Simulation summary

At the r2SCAN+rVV10 level, NbWSe4 (P2/m) shows an incompressibility of 44 GPa.
At the PBEsol level, TaRu2Cu (I-4m2) shows a θ$_{D}$ from elastic constants of 373.0 K.
At the HSE06 level, Cu$_{2}$Ge$_{2}$Zr (I4/mmm) shows a formation energy of -0.35 eV/atom.
According to LDA, AgMgSr$_{2}$ (P4/mmm) has a formation energy of -0.15 eV/atom.
At the PBEsol level, Cl$_{6}$Cs$_{2}$LiRh (P$\bar{3}$m1) (remark: without LO-TO splitting) shows a top zone-centre optical mode of 345 1/cm.
According to PBEsol+DMFT, AgCoTi$_{4}$ (P4/mmm) has a maximum long-time d-shell magnetic moment in the paramagnetic phase of 0.352 μ_B, a largest instantaneous d-electron local moment of 1.686 μ_B and an effective mass enhancement of 1.363.
According to HSE06, Al$_{4}$CuIr$_{2}$Pt (P4mm) (remark: doubtful: it includes the strain energy of another functional's geometry) has a formation energy of -0.91 eV/atom.
According to HSE06, AgNi$_{3}$ (Pm$\bar{3}$m) has a net magnetization of 0.53 μB per atom.
At the r2SCAN level, As$_{3}$Au$_{4}$PSr$_{4}$ (Imm2) (-1.5% biaxial strain in the (001) plane) (remark: without LO-TO splitting) shows a top zone-centre optical mode of 305 1/cm.
According to r2SCAN, VFePt2 (P4/mmm) (remark: doubtful) has a cell parameter a of 3.847 Å, a c lattice constant of 3.819 Å, a density of 14.60 g cm⁻³ and an average nearest-neighbor distance ⟨d$_{NN}$⟩ of 2.710 Å.
According to rev-vdW-DF2, CoFe$_{2}$Mn (R$\bar{3}$m) (remark: doubtful: it includes the strain energy of another functional's geometry) has a formation energy of 0.24 eV/atom.
At the evGW0@PBEsol level, Br$_{6}$Ca$_{2}$Pb (C2/m) shows a computed minimum direct band gap of 5.096 eV.